Compound & Symmetry & System & experiment & Method & Result \\
\hline
monoclinic Mg$_2$ZrTiO$_6$ & C2/m, monoclinic & - & - & HSE06 & calculated minimum direct band gap 3.908 eV \\
Ag2GeTe2S & Cmc21 & at 2 GPa & - & B1WC & calculated minimum direct band gap 1.057 eV \\
rhombohedral InGaZnO$_4$ & R3m, rhombohedral & +0.75% uniaxial strain along [1-100] & unstrained InGaZnO4 (phase not stated): electronic permittivity = 3.6 & r²SCAN & wavenumber of the lowest-lying optical phonon at the Brillouin zone centre (negative if imaginary) 89.76 cm-1; one-third of the trace of the high-frequency dielectric tensor 4.087; static refractive index n(0) averaged over directions 2.022 \\
rhombohedral LaCuGa$_2$ & R$\bar{3}$m, rhombohedral & - & - & PBEsol & wavenumber of the lowest-lying optical phonon at the Brillouin zone centre (negative if imaginary) 94.37 cm-1 \\
cubic MnPd$_2$Pb & Fm$\bar{3}$m, cubic & -1.2% biaxial strain in the (001) plane & - & LAK & V/N 18.8 A^3/atom \\
trigonal TlCdInBr$_6$ & P312, trigonal & - & - & PBEsol & hole effective mass m$_h$* harmonically averaged over directions 0.706 m_e; VRH shear modulus G 6.37 GPa; Hill Young's modulus E$_H$ 17.08 GPa; elastic modulus C$_{11}$ 35.83 GPa; elastic modulus C$_{12}$ 19.92 GPa; elastic modulus C$_{13}$ 13.30 GPa \\
Cd2SeTe & R-3m & - & - & PBEsol & average DOS within approximately ±0.2 eV of the Fermi level 0.325 states/eV per atom; ⟨v$_F$⟩ 4.824 10⁵ m/s \\
tetragonal MgTiCu$_2$ & P4/mmm, tetragonal & - & - & LDA & heat of formation -0.08 eV atom⁻¹ \\
hexagonal ZrWS$_4$ & P$\bar{6}$m2, hexagonal & - & - & HSE06+D3(BJ) & V/N 18.5 A^3/atom \\
tetragonal GaAl$_4$N$_5$ & I4/m, tetragonal & at 4 GPa & - & HLE17 & calculated VBM–CBM gap 3.98 eV \\
TiCoSi & P63mc & - & - & PET-OMat-S (machine-learned potential) & wavenumber of the lowest-lying optical phonon at the Brillouin zone centre (negative if imaginary) 146.8 cm-1 \\
orthorhombic ScRhPtPd & Pmmm, orthorhombic & - & - & r²SCAN & λ$_e$-ph 0.410; electronic mean free path at T = 300 K 5.304 nm \\
orthorhombic BaCaZnP$_2$ & Cmc2$_1$, orthorhombic & - & - & PBEsol & heat of formation -1.01 eV atom⁻¹ \\
In2Al4P3Sb3 & P3m1 & - & - & r²SCAN & calculated minimum direct band gap 0.755 eV \\
orthorhombic Na$_2$AlI$_3$ & Immm, orthorhombic & - & - & PET-OMat-S (machine-learned potential) & V/N 35.8 A^3/atom \\
tetragonal BaCuGaGe$_2$ & I$\bar{4}$m2, tetragonal & - & - & HSE06 & calculated VBM–CBM gap 0.00 eV \\